Q: What does optB88-vdW on rev-vdW-DF2 geometries give for an ordered monolayer of the thiol C8H18S (R-SH → RS* + ½ H2, R = octyl) on unmodified RuAl (110) surface (3.99 molecules per nm², 1 per cell) (remark: not checked against measurements; r2SCAN+rVV10's magnetism here may be an artefact; noisy by about 0.05 eV)?
A: The work function of the uncoated surface is 4.92 eV.

Q: What does BEEF-vdW on rev-vdW-DF2 geometries give for an ordered monolayer of the thiol C7H8S (R-SH → RS* + ½ H2, R = benzyl) on (100) face of bare copper (4.51 molecules per nm², 2 per cell) (remark: not checked against measurements)?
A: The work function of the uncoated surface is 4.73 eV.

Q: What does rev-vdW-DF2 give for an ordered monolayer of the amine C4H11N (R-NH2 → RNH2*, R = butyl) on (0001) face of bare titanium (3.85 molecules per nm², 2 per cell) (remark: not checked against measurements; r2SCAN+rVV10's magnetism here may be an artefact)?
A: The work function of the uncoated surface is 4.58 eV.

Task: estimate the rev-vdW-DF2 result for an ordered monolayer of the alkyne C10H18 (R-C≡CH → RCC* + ½ H2, R = octyl) on (111) face of bare iridium (5.24 molecules per nm², 1 per cell) (remark: not checked against measurements).
Answer: work function of the uncoated surface 5.79 eV

Task: estimate the optB88-vdW on rev-vdW-DF2 geometries result for an ordered monolayer of the carboxylic acid C12H22O2 (R-COOH → RCOO* + ½ H2, R = undec-10-enyl) on (110) face of bare tungsten (3.54 molecules per nm², 1 per cell) (remark: not checked against measurements; noisy by about 0.05 eV).
Answer: work function of the uncoated surface 5.06 eV

Q: What does optB88-vdW on rev-vdW-DF2 geometries give for an ordered monolayer of the phosphonic acid C2H7O3P (R-PO(OH)2 → RPO3H* + ½ H2, R = ethyl) on (111) face of bare platinum (4.28 molecules per nm², 2 per cell) (remark: not checked against measurements; noisy by about 0.05 eV)?
A: The work function of the uncoated surface is 5.99 eV.

Task: estimate the optB88-vdW on rev-vdW-DF2 geometries result for an ordered monolayer of the thiol C10H5F17S (R-SH → RS* + ½ H2, R = 1H,1H,2H,2H-perfluorodecyl) on bare CoSi2(111), ending in a Si-Co-Si trilayer (2.34 molecules per nm², 2 per cell) (remark: not checked against measurements; noisy by about 0.05 eV).
Answer: work function of the uncoated surface 5.32 eV

Task: estimate the BEEF-vdW on rev-vdW-DF2 geometries result for an ordered monolayer of the alkyne C10H18 (R-C≡CH → RCC* + ½ H2, R = octyl) on bare Al(111) (4.84 molecules per nm², 1 per cell) (remark: not checked against measurements).
Answer: work function of the uncoated surface 4.32 eV